Simulation summary

Au(111) (clean surface), surface Au atom (bonded to 2 H and 9 Au; 0.2 Å above the adsorbate-free surface's top heavy atom) beside the adsorbed product of the step H2 → H* + H* (H2 dissociates at a bond to H), coverage 0.86 per nm² by RPBE ΔSCF on r2SCAN+rVV10 geometries (remark: the real surface's full reconstruction is left out; the product may have lower forms) => core-level Au 4f7/2 binding energy (from the Fermi level, calibrated to one measured line) 84.00 eV, core-level Au 4f7/2 binding-energy shift (relative to the substrate's own line) 0.06 eV